DFT results

Formula & Space group & Case & Theory & Remark & Result \\
\hline
ZrBeSi & P63/mmc & biaxial ε∥ = +0.75%, (10-10) plane & WC & - & strain energy 1.261 meV per atom; mean in-plane normal stress in the tension-positive convention 2.239 GPa \\
BaCaTi2O6 & P4/mmm & biaxial ε∥ = -2.4%, (110) plane & DFT-PBE & - & strain energy 16.91 meV per atom; mean in-plane normal stress in the tension-positive convention -9.357 GPa \\
orthorhombic tritantalum pentanitride & - & biaxial ε∥ = -0.8%, (001) plane & PET-OMat-S (machine-learned potential) & - & strain energy 2.472 meV per atom; mean in-plane normal stress in the tension-positive convention -3.781 GPa \\
TiMoGe2 & P-6m2 & +2.4% (0001) biaxial strain, out-of-plane dimension fixed & SevenNet-l3i5 (machine-learned potential) & - & strain energy 12.82 meV per atom; mean in-plane normal stress in the tension-positive convention 4.878 GPa \\
cubic barium metatitanate & - & +1.6% (001) biaxial strain, out-of-plane dimension fixed & DFT-r2SCAN & doubtful & strain energy 8.274 meV per atom \\
MoRu & P-6m2 & +2% axial strain in the [11-20] direction & MACE-MPA-0 (machine-learned potential) & - & strain energy 4.022 meV per atom; uniaxial stress σ (positive in tension) 4.213 GPa \\
Mg3CTe & Pm-3m & biaxial ε∥ = +0.8%, (001) plane & DFT-PBE & - & strain energy 0.761 meV per atom; mean in-plane normal stress in the tension-positive convention 1.049 GPa \\
Cs2Pb2Cl3Br3 & Cm & -0.8% biaxial strain in the (100) plane & PET-OMAD-S+D3(BJ) (machine-learned potential) & - & strain energy 0.486 meV per atom; mean in-plane normal stress in the tension-positive convention -0.247 GPa \\